Calculated properties

When a defect pair of Hf-site W and an O monovacancy in monoclinic HfO2 [P2_1/c, No. 14] (charge -2, spin 1, on the O site with 3 Hf at a mean 2.08 Å, about C1 symmetry, nucleus: Hf with 7 O at 2.05 to 2.26 Å, 3.73 Å from the atom with the most spin) is calculated with DD-PBE0 on HSE06 geometries (remark: hardly checked against measurements for such a metal; the ground state is unsure; the isotropic part lacks core polarization), the ¹⁷⁷Hf isotropic hyperfine parameter a_iso is 5.59 MHz and the ¹⁷⁷Hf dipolar HFC A_dip (A∥ = A_iso + 2A_dip) is 0.29 MHz.